Computed values

amorphous oxide with a metal composition of In:Ga:Zn = 3:1:1, O atom (bonded to 1 In, 2 Ga and 1 Zn at 1.86 to 2.30 Å), sample 7, generated by quenching, no defect introduced
functional: LAK on r2SCAN geometries
remark: such values missed their lab check; a learned potential made the glass; the sign means little, as η is near 1
nuclear quadrupole coupling constant C_Q of ¹⁷O: -3.25 MHz

amorphous In-Ga-O with In:Ga = 1:1, O atom (bonded to 2 In and 1 Ga; 3.29 Å from the defect) at an O vacancy holding one H (charge +1; as H on metal; the missing O was bonded to 3 In and 1 Ga; nearest metals Ga at 1.9 Å, In at 2.3 Å, In at 2.6 Å, In at 2.7 Å and Ga at 3.6 Å)
functional: DFT (r2SCAN)
remark: not checked against measurements; a learned potential made the glass; without the cell's charged background, about 0.2 eV higher per unit of positive charge; with the core hole its sign may differ
O 1s BE shift (initial state only) vs. mean O BE of the defect-free film: -0.08 eV
O 1s binding energy shift in the initial-state approximation, relative to the same atom without the defect: 0.16 eV

gallium antimonide (GaSb), point defect Ti_Ga, ground-state configuration in each charge state
functional: hybrid DFT (HSE06)
remark: not checked against measurements
lowest eigenvalue of the elastic dipole tensor in charge state 0 (positive for lattice expansion): 2.2 eV
intermediate principal elastic dipole component, charge 0 (sign convention: positive = expansive): 2.2 eV
highest principal component of the elastic dipole tensor, P_max (charge state 0, positive for expansion of the host): 3.6 eV

orthorhombic titanium silicide (TiSi2) (Fddd), (111) cleavage, structure type C54, axis convention c > a > b, cut across a 0.93 Å interlayer gap, each face ending in Si atoms
functional: DFT (r2SCAN)
remark: r2SCAN probably overstates the clean faces' magnetism
unrelaxed separation energy at an opening displacement of 1.4 Å: 3.178 J m⁻²
unrelaxed separation energy at an opening displacement of 1.9 Å: 3.789 J m⁻²
unrelaxed separation energy at an opening displacement of 2.6 Å: 4.145 J m⁻²
unrelaxed separation energy at an opening displacement of 3.6 Å: 4.306 J m⁻²
energy per unit area to pull the two halves far apart without relaxation: 4.375 J m⁻²

the reaction HCOOH* → HCOO* + H* on Rh(111) precovered with 1.9 (EtCp) per nm², 1.57 nm² cell
functional: harmonic transition-state theory on rev-vdW-DF2
remark: this method missed its lab check on clean surfaces' barriers; any barrier to entering the layer is left out
base-10 logarithm of the reaction probability per incident gas molecule at 300 °C, if not blocked by the layer: 0.0

gaseous BMe(NMe2), name: (dimethylamido)(methyl)boron
functional: binary-encounter-Bethe (BEB) theory on G0W0 levels//ωB97X-D3(BJ)
remark: not checked against measurements
Maxwellian EII rate coefficient at kT_e = 2 eV: 6.2e-16 m³/s
Maxwellian EII rate coefficient at kT_e = 3 eV: 3.7e-15 m³/s
Maxwellian EII rate coefficient at kT_e = 5 eV: 2e-14 m³/s
Maxwellian EII rate coefficient at kT_e = 10 eV: 9.9e-14 m³/s

the reaction MoO2I2* + Al* → MoO2I* + AlI* on Mo(110) precovered with 14.3 Al per nm², 1.12 nm² cell
functional: harmonic transition-state theory on RPBE//rev-vdW-DF2
remark: it may split as it lands; only an estimate, as no saddle converged; may be too fast, as any rise to the separated fragments isn't counted
log10 k_fwd (s⁻¹ per site, unit coverages) at 200 °C: 7.2
log10 k_fwd (s⁻¹ per site, unit coverages) at 300 °C: 8.1
log10 k_fwd (s⁻¹ per site, unit coverages) at 400 °C: 8.7

alpha-GeSe (Pnma), Gd on Ge's site
functional: r2SCAN+rVV10
dNN(Gd–Se) at q = +1: 2.89 angstrom
off-center displacement of Gd (charge state +1): 0.65 angstrom

a 6-layer stack of WS2 in AbA CaC AbA BcB CaC AbA stacking, sites lettered from the bottom, anions in capitals
functional: r2SCAN+rVV10
a (constrained to the monolayer lattice constant aML): 3.173 angstrom
potential step (top vacuum minus bottom vacuum): -165.2 mV
2D electric polarization along the upward surface normal: -1.463 pC/m

tetragonal niobium arsenide (NbAs) (I41md), isolated 0.68 nm thick (112) slab, asymmetric slab of 6 atomic layers, ordered O adlayer (3.2 atoms/nm²) on the Nb-terminated top surface
functional: DFT (r2SCAN)
remark: not checked against measurements; magnetic here, unlike the bulk, perhaps spuriously
adsorption energy per O atom relative to ½ O2 (negative = bound, no ZPE): -4.26 eV

(0001) surface of fluorinated α-Al2O3, 10.2 F atoms/nm², reaction Al* + 3 F* + 3 CF3COOH(g) → Al vacancy + Al(CF3COO)3(g) + 3 HF(g) at a top Al atom (originally bonded to 3 F and 3 O), 1.37 nm² supercell with the surface rebuilt
functional: RPBE//r2SCAN+rVV10
remark: r2SCAN+rVV10 missed its lab check on which materials etch; the surface has many rebuilt forms, and lower ones may exist
ΔE_rxn per atom removed (overall reaction): 3.25 eV

InAl3As4 (P-43m), interstitial P, an ordered alloy
functional: hybrid DFT (HSE06)
remark: a lower state may be missing; this method missed its lab check
max. stable charge state q: 1 e
minimum stable charge q_min: -1 e

H adsorbed on the Al/Ni-terminated (110) surface of NiAl with 7.5 preadsorbed I atoms per nm², supercell area of 0.94 nm²
functional: rev-vdW-DF2
remark: this method missed its lab check on clean surfaces
formation energy with H2(g) as the reference state: 0.00 eV
adsorption energy relative to that on the clean surface (positive = destabilized): 0.30 eV

tetragonal intermetallic Ru2Al3 (I4/mmm), point defect P_i, in equilibrium with PH3 and H2 at 1 bar each, compound phases excluded
functional: PBEsol on rescaled r2SCAN geometries
remark: not checked against measurements
log10 of the equilibrium concentration of dissolved P in atoms per host atom at 100 °C: -29.2
log10 of the equilibrium concentration of dissolved P in atoms per host atom at 400 °C: -16.2
log10 of the equilibrium concentration of dissolved P in atoms per host atom at 800 °C: -10.0

cubic intermetallic RuTi (Pm-3m), vacancy-assisted Sn migration, Ti-substitutional, in a pair with V_Ti, rich limits at Δμi = 0 or zero vacancy formation energy, whichever is reached first, without other compounds
functional: optB86b-vdW on r2SCAN geometries
remark: the same calculation in r2SCAN missed its lab check; an upper bound; diffusion in real samples may be far faster
diffusion activation energy at the equilibrium vacancy concentration under Ru-rich conditions: 4.46 eV
diffusion activation energy at the equilibrium vacancy concentration under Ti-rich conditions: 5.99 eV

monoclinic HfO2 (P21/c), Nb on Hf's site next to interstitial F, charge -1, spin 1/2, about C1 symmetry, nucleus: F with 2 Hf at 2.14 to 2.25 Å, 4 O at 2.26 to 2.46 Å and 1 Nb at 2.50 Å, part of the defect, 2.5 Å from the atom with the most spin
functional: PBEsol on HSE06 geometries
remark: in a test radical the isotropic part was over 25% off the all-electron value
Fermi contact hyperfine constant for ¹⁹F: 6.05 MHz
¹⁹F axial hyperfine parameter (A∥ − a_iso)/2: 6.38 MHz